When rhombohedral ordered Mg0.2Hg0.4Zn0.4Te (R3m, #160) is calculated with PET-OMAD-S (machine-learned potential), the bulk modulus is 41 GPa.

We ran HSE06 hybrid DFT on monoclinic ordered CaAlSi0.5Ge0.5O4F (C2, #5) and found that its bulk modulus is 129 GPa.

When tetragonal TaMn2Ge (P4/mmm, #123) is calculated with DFT (PBEsol), the bulk modulus is 238 GPa.

When orthorhombic Cu6BiSbTe8 (Amm2, #38) is calculated with MACE-MPA-0 (machine-learned potential), the bulk modulus is 42 GPa.

We ran DFT (PBEsol) on monoclinic V2PdAg (C2/m, #12) and found that its bulk modulus is 194 GPa.

We ran DFT (PBEsol) on rhombohedral Co2PdNi2 (R3m, #160) and found that its bulk modulus is 225 GPa.

We ran DFT-LDA on TiOsRuSi (F-43m) and found that its bulk modulus is 295 GPa.

When Ag3Al5 (P4/mmm) is calculated with EAM (force field), the bulk modulus is 88 GPa.

We ran DFT (PBEsol) on tetragonal Ca3MgIn4 (P4/mmm, #123) and found that its bulk modulus is 39 GPa.

We ran SevenNet-0 (machine-learned potential) on Co4Ni2Cu (P3m1) and found that its bulk modulus is 150 GPa.

When triclinic RbO8 (P-1, #2) is calculated with r²SCAN+D3(BJ), the bulk modulus is 21 GPa.

When cubic Fe2CoGe (F-43m, #216) is calculated with PET-OMat-S (machine-learned potential), the bulk modulus is 199 GPa.

We ran PET-MAD-S 1.6 (machine-learned potential) on monoclinic WTa6 (C2/m, #12) and found that its bulk modulus is 148 GPa.

When cubic ordered Cs0.5Rb0.5NbN2 (F-43m, #216) is calculated with DFT (PBEsol), the bulk modulus is 101 GPa.

When monoclinic FrCsAu6Se4 (C2/m, #12) is calculated with PET-MAD-S 1.6 (machine-learned potential), the bulk modulus is 13 GPa.

When tetragonal Hf2TaSi2 (P4/mbm, #127) is calculated with PET-OMat-S (machine-learned potential), the bulk modulus is 166 GPa.

When tetragonal ordered ScAs0.375P0.125Sb0.5 (I4/mmm, #139) is calculated with MACE-MPA-0 (machine-learned potential), the bulk modulus is 72 GPa.

When CaPtAuAl2 (P4/nmm) is calculated with DFT (PBEsol), the bulk modulus is 101 GPa.

We ran MACE-MPA-0 (machine-learned potential) on triclinic ordered Zn0.5Cd0.5As4 (P-1, #2) and found that its bulk modulus is 48 GPa.

When tetragonal Fe8Ir (I4/mmm, #139) is calculated with PET-OMat-S (machine-learned potential), the bulk modulus is 143 GPa.

We ran PET-OMat-S (machine-learned potential) on tetragonal Ti2Al3 (P4/m, #83) and found that its bulk modulus is 106 GPa.

When monoclinic ordered ZnCuSn1.5Si0.5P4 (C2, #5) is calculated with PET-MAD-S 1.6 (machine-learned potential), the bulk modulus is 73 GPa.

When rhombohedral Sc2PTe2 (R-3m, #166) is calculated with rVV10, the bulk modulus is 39 GPa.

We ran PET-OMat-S (machine-learned potential) on tetragonal Y4AsTe3 (I4/mmm, #139) and found that its bulk modulus is 61 GPa.